Simulation summary

[DD-PBE0 on HSE06 geometries] zinc blende SiGe, C-for-Si substitution paired with a vacancy on the Si sublattice (CSi–VSi), an ordered alloy, charge -1, spin 1/2, about Cs symmetry, nucleus: Si with 4 Ge at 2.39 to 2.45 Å, 2.42 Å from the atom with the most spin, mean of 2 alike (remark: the ground state is unsure; may be spin-contaminated): ∫(ρ↑ − ρ↓) dV over the atom's Voronoi cell = 0.029 electrons
[HISS] β-Si3N4, Re-for-Si substitution (ReSi), net spin 0 μB at charge -3 and 1 μB at charge -4 (remark: one charge is never the lowest (negative U); an unsure charge correction; this method missed its lab check): transition level (3-/4-) above E_v = 5.93 eV, transition level (3-/4-) below E_c = 0.69 eV
[r²SCAN-D4//ωB97X-D3(BJ)] gas-phase ion-pair process e⁻ + Ir(O2CH)3 → Ir(O2CH)2⁺ + O2CH⁻ + e⁻ (remark: not checked against measurements): thermochemical reaction threshold ΔE(0 K) = 8.57 eV
[PBE0-D3(BJ)//ωB97X-D3(BJ)] the gas-phase dissociative ionization e⁻ + Co(CO)(NO)(PF3) → Co(NO)(PF3)⁺ + CO + 2 e⁻ (remark: not checked against measurements): thermochemical reaction threshold ΔE(0 K) = 8.87 eV
[r²SCAN+rVV10] H2O2 adsorbed on 4H-SiC(0001) with monolayer OH termination of the top Si atoms, coverage 1.02 per nm², intact (remark: not checked against measurements; an idealized termination): energy of adsorption, negative when adsorption is favorable = -0.57 eV
[PBEsol (partly with r²SCAN force constants) + T-matrix and Boltzmann transport] Ge, substitutional Hf (HfGe), neutral, Hf relaxed off the site, like an interstitial beside a vacancy, 1e20 defects/cm³ (remark: the same calculation in r2SCAN missed its lab check; rough, as its electronic state depends on the k-points; the host's gap nearly or wholly closes in this functional; rough, as an atom is too loosely held to be harmonic; sensitive to a small gap between the defect's levels): average phonon-defect scattering rate at 0.5 THz due to the mass difference only = 0.032 ns⁻¹, average phonon-defect scattering rate at 1 THz due to the mass difference only = 0.82 ns⁻¹, average phonon-defect scattering rate at 1.5 THz due to the mass difference only = 19 ns⁻¹, average phonon-defect scattering rate at 2 THz due to the mass difference only = 39 ns⁻¹, average phonon-defect scattering rate at 3 THz due to the mass difference only = 18 ns⁻¹, average phonon-defect scattering rate at 4 THz due to the mass difference only = 12 ns⁻¹
[PBE0-D3(BJ)/SMD//B3LYP-D4] Si–F bond breaking by H3PO4-assisted water attack on the Si(OSiH3)3–F cluster model of fluorinated SiO2 in aqueous media, 3 further explicit waters, etchant at 1 mol/L, associative path (remark: this method missed its lab check): G_rel of the reactant complex (RC) at 25 °C, with the infinitely separated reactants set to zero = 32.6 kJ mol⁻¹, ΔG_TS1 relative to the sum of the isolated reactants (Si–O bond making, T = 25 °C) = 57.4 kJ mol⁻¹, Gibbs energy change from the separated reactants to the first intermediate (adduct) at 25 °C = 52.1 kJ mol⁻¹, G(TS3, Si-F breaking + H transfer) − G(separated reactants) at 25 °C = 71.7 kJ mol⁻¹, Gibbs energy ΔG of the post-reactive complex relative to the reactants at infinite separation (25 °C) = 30.9 kJ mol⁻¹
[RPBE//rev-vdW-DF2] layer of W adatoms on the W(110) surface, 1.14 nm² cell (remark: not checked against measurements; lies above a mixture of thinner and denser layers in rev-vdW-DF2): E_f per adsorbate at 3.5 nm⁻² (average, referenced to bulk W) = 0.87 eV, E_f per adsorbate at 5.3 nm⁻² (average, referenced to bulk W) = 0.79 eV, E_f per adsorbate at 7.0 nm⁻² (average, referenced to bulk W) = 0.54 eV, E_f per adsorbate at 8.8 nm⁻² (average, referenced to bulk W) = 0.49 eV, E_f per adsorbate at 10.5 nm⁻² (average, referenced to bulk W) = 0.33 eV, E_f per adsorbate at 12.3 nm⁻² (average, referenced to bulk W) = 0.21 eV
[ωB97M-V/C-PCM//B3LYP-D4] the aqueous cleavage of the Si-O bond of Si(OH)3-OHf(OH)3 (a cluster model of a silicate of Hf) by water, 3 further explicit waters, in pure water, associative path (remark: this method missed its lab check; includes the metal's uptake of water; the metal may hold too few waters; forms with a further bridge, which can be much lower, were left out): G_rel of the reactant complex (RC) at 25 °C, with the infinitely separated reactants set to zero = -78.8 kJ mol⁻¹, ΔG at 25 °C from the separated reactants to the first transition state (Si–O bond formation with hydrogen transfer) = 1.2 kJ mol⁻¹, ΔG(separated reactants → intermediate adduct) at 25 °C = -19.2 kJ mol⁻¹, relative free energy of TS2 at 25 °C (Si-O cleavage, separated reactants taken as zero) = -7.9 kJ mol⁻¹, Gibbs energy ΔG of the post-reactive complex relative to the reactants at infinite separation (25 °C) = -39.1 kJ mol⁻¹
[ωB97M-V//ωB97X-D3(BJ)] electron-induced cleavage of a free RuCl3(NH2) molecule into neutral RuCl3, the NH2⁺ fragment ion and 2 outgoing electrons (remark: not checked against measurements): thermochemical reaction threshold ΔE(0 K) = 13.57 eV
[transition-state theory on rev-vdW-DF2//r²SCAN+rVV10] a-Al2O3 with an OH site density of 7.2 sites/nm², reaction O-H* + MoCp2H2 → O-MoH2(C5H5)* + CpH (MoCp2H2 = bis(cyclopentadienyl)dihydridomolybdenum) at a full inhibitor layer of aniline (bound by aniline + OH* → C6H6N* + H2O; 4.5 per nm²), less one molecule per cell,, 1.11 nm² cell, gas at 10 Pa (remark: not checked against measurements; from a constrained structure, not a true saddle; one patch of a glass that a learned potential made; the final products' energy is unknown; the slab has a lower form; with estimated vibrations): log10 of the site-normalized net reaction rate in s⁻¹ at 150 °C, with competing channels neglected = -66.9, log10 of the site-normalized net reaction rate in s⁻¹ at 250 °C, with competing channels neglected = -54.3, log10 of the site-normalized net reaction rate in s⁻¹ at 350 °C, with competing channels neglected = -45.7
[r²SCAN] substitutional nitrogen impurity (N_O) in amorphous In-Ga-Zn-O of composition In:Ga:Zn = 1:3:2, at an O site originally bonded to Ga at 1.89 Å, Zn at 1.99 Å, Zn at 1.99 Å, Zn at 2.00 Å (remark: a learned potential made the glass; not checked against measurements, and a related check on crystals missed; one site in one model): O-vacancy filling reaction energy vs. ½N2 (q_empty = 0, q_filled = -1, E_F at CBM, favorable below zero) = 0.05 eV, O-vacancy filling reaction energy vs. ½N2 (q_empty = +2, q_filled = -1, E_F at CBM, favorable below zero) = 1.00 eV
[CCSD(T)//ωB97X-D3(BJ)] gas-phase ion-pair formation e⁻ + YH(vinyl)2 → Y(vinyl)2⁺ + H⁻ + e⁻ (remark: not checked against measurements): thermochemical reaction threshold ΔE(0 K) = 7.77 eV
[r²SCAN+rVV10] a free-standing (001) film of 6 cation layers cut from monoclinic (P21/c) HfO2, in-plane lattice relaxed, with areas as cut, bare (remark: not checked against measurements; the k-mesh can miss a band edge): electron affinity E_vac − E_C (bulk E_C, avg. of both faces) = 3.50 eV
[r²SCAN] TiC in Fm-3m, Pt migration by the vacancy mechanism, on C's site, paired with a vacancy of C: Bader charge of Pt in the lowest-energy configuration = -1.26 e, magnetic moment of Pt in the lowest-energy state = 0.0 μB, relaxation volume in the lowest-energy state = 17.7 Å^3, shortest Pt–Ti interatomic distance in the most stable configuration = 2.27 Å, shortest Pt–C interatomic distance in the most stable configuration = 2.60 Å
[r²SCAN+rVV10] amorphous Al3O3N, reaction Al-N + H2O → Al-OH + H-N of one molecule with one Al-N bond, at one 1.82 Å bond picked as typical, with the attacked Al bonded to 2 O and 2 N, and the leaving N to 4 Al at angles of 106°, 115° and 127° to the bond (remark: this method missed its lab check on reaction energies; a learned potential made the glass; other bonds change too; the search is unsure in glasses with a metal; the attacked bond doesn't fully break): reaction Gibbs energy at 25 °C and 1 bar partial pressure of each gas = 0.65 eV, reaction Gibbs energy at 400 °C and 1 bar partial pressure of each gas = 1.33 eV, reaction Gibbs energy at 900 °C and 1 bar partial pressure of each gas = 2.23 eV
[LAK on r²SCAN geometries] low-density a-InGaZnO4 model with ρ = 4.75 g·cm⁻³, O atom (bonded to 3 In and 1 Zn; 3.18 Å from the defect) at an O vacancy (charge 0; the missing O was bonded to 3 In; nearest metals In at 1.8 Å, In at 1.9 Å, In at 2.3 Å, Ga at 3.2 Å and Zn at 3.6 Å) (remark: such values missed their lab check; a learned potential made the glass): ¹⁷O NMR quadrupolar coupling parameter C_Q = 3.20 MHz
[LDA] layered hexagonal (held flat) AlN with Mg on 25% of the cation sites and Zr on 25% of the cation sites, stress-free, one quasi-random Al24Mg12Zr12N48 cell (remark: not checked against measurements): lattice parameter a = 3.469 Å, c-axis lattice parameter = 4.306 Å
[ωB97M-V//ωB97X-D3(BJ)] F⁻ production by DEA to gas-phase SeF4 with SeF3 as the neutral fragment (remark: not checked against measurements): thermochemical reaction threshold ΔE(0 K) = 0.52 eV
[r²SCAN-D4//ωB97X-D3(BJ)] gaseous WF4, name: tungsten tetrafluoride (remark: not checked against measurements): first vertical ionization energy = 9.60 eV, first adiabatic ionization energy = 8.69 eV, vertical electron affinity EA_v = 1.33 eV, electron affinity (adiabatic) = 1.92 eV, E(neutral) − E(anion) at the anion's equilibrium geometry = 2.23 eV
[r²SCAN ΔSCF on HSE06 geometries] Si(001) channel with La-doped HfO2/SiO2 as gate dielectric, O atom (bonded to 3 Hf at 2.02 to 2.66 Å; 5.3 Å into the amorphous HfO2 from the SiO2/HfO2 interface nearest the channel's upper face) in a stack (remark: atoms' shifts narrowly missed their lab check; one small model of the interface; includes this model's interface dipole): O 1s photoelectron peak shift in binding energy, zeroed at the mean line within the amorphous SiO2 film on the channel's upper side = -2.53 eV
[TASK] oxygen vacancy near the interface of silicon (001) with Al2O3, 3.8 Å into the amorphous Al2O3 from interface 2, the lower (001) face of Si against Al2O3, at a site bonded to 3 Al (remark: one site in one model; includes a wider rearrangement of the stack; not converged with the cell's size; an unsure charge correction; a lower structure may be missing; the same calculation in HSE06 missed its lab check): E_t − E_v (+2/0), Si = 0.45 eV
[ωB97X-D3(BJ)] transition state of the gas-phase ligand exchange Ni(CH2CHCH2)Cp + Si2H6 → NiHCp + CH2CHCH2SiH2SiH3, singlet path: magnitude of the imaginary wavenumber = 154 cm⁻¹, length of the additional Ni-Si bond between the two reactants = 2.36 Å, Mayer bond order (MBO) of the additional Ni–Si bond linking the reactants = 0.41, sum of Hirshfeld charges on the atoms of the first reactant = 0.06 e
[r²SCAN+rVV10//rev-vdW-DF2] Al(pentane-2,4-dionato)Cl2 adsorbate on IrAl(110) with mixed Al/Ir termination, acac: acetylacetonate (remark: the same calculation in rev-vdW-DF2 missed its lab check on binding energies; some starts fell apart, so it may be short-lived): Gibbs adsorption energy within the harmonic approximation at 200 °C and 10 Pa = -0.52 eV, Gibbs adsorption energy within the harmonic approximation at 300 °C and 10 Pa = -0.18 eV, Gibbs adsorption energy within the harmonic approximation at 400 °C and 10 Pa = 0.16 eV
[HSE06] free-standing SnO monolayer with an Sn adatom (remark: such sites, shapes and spins missed their lab check): net spin polarization N_↑ − N_↓ in the +2 charge state = 0.0 μB, net spin polarization N_↑ − N_↓ in the +1 charge state = 1 μB, net spin polarization N_↑ − N_↓ in the 0 charge state = 0.0 μB, net spin polarization N_↑ − N_↓ in the -1 charge state = 1 μB, net spin polarization N_↑ − N_↓ in the -2 charge state = 0.0 μB
[PBEsol] Ti-doped polar orthorhombic Hf0.5Zr0.5O2 (Pca2₁) with Ti on 6.25% of cation sites, stress-free, one quasi-random Hf15Zr15Ti2O64 cell (remark: not checked against measurements): direction-averaged optical permittivity = 5.47
[CCSD(T)//PBE0-D3(BJ)] gas-phase reaction CH3CHNH → CH3CHN + H: ΔH_r(T = 298 K) = 375.0 kJ mol⁻¹
[r²SCAN+rVV10] shorted ZrO2 FeCAP (Pca21 phase, (001) orientation) with CoAl(110) on both sides, 8 cation planes thick, CsCl-type CoAl strained to fit the film, abrupt single-domain model, polarization counted from cubic fluorite, at the interface that the polarization points toward (remark: not checked against measurements; the electrode is strained by up to 6.5%; the film reconstructed here): d_int (last cation plane of the film to first plane of the electrode) = 2.45 Å, first-layer buckling of the electrode = 1.00 Å, total Bader charge in the interface-side half of the electrode slab = -1.05 e/nm², average Bader charge per O atom in the film's outermost O layer = -1.33 e, height of the film's outermost O atom relative to its last cation plane = 0.48 Å
[PBEsol on rescaled r²SCAN geometries] Al in Fm-3m, W-O pair (W on Al's site and interstitial O), 108-site supercell, 5.23 Å apart, sharing no host neighbours, O beside 4 Al (remark: not checked against measurements; takes r2SCAN's k-mesh correction, which is too large for this functional; may not be converged with the k-mesh): binding energy E_b (positive values indicate an attractive interaction) = 0.069 eV
[r²SCAN-D4//ωB97X-D3(BJ)] gaseous BCl2(NMe2), name: dichloro(dimethylamino)borane (remark: not checked against measurements; the ion is at best metastable): E(neutral) − E(anion) at the anion's equilibrium geometry = 0.80 eV
[HSE06-D3//r²SCAN+rVV10] (2,4-dimethylpentadienyl)(ethylcyclopentadienyl)ruthenium adsorbed on amorphous SiO2 with 2.1 OSiMe3 and 2.1 OH per nm², coverage 0.69 per nm², intact (remark: not checked against measurements; distant slab atoms move, so it may depend on the cell's size; one small patch, and a learned potential made the glass; the surface is metastable, as it has a lower form): energy of adsorption, negative when adsorption is favorable = -0.92 eV
[HISS] near-interface Ge dangling-bond defect backed by one Ge and two Si at SiO2 on relaxed Si0.5Ge0.5(001), 1.4 Å into the Si0.5Ge0.5 from interface 1 (remark: one site in one model; shallow levels aren't counted): stable charge state at the VBM of Si0.5Ge0.5 = 1 e, charge state with the lowest formation energy for E_F at the CBM of Si0.5Ge0.5 = -1 e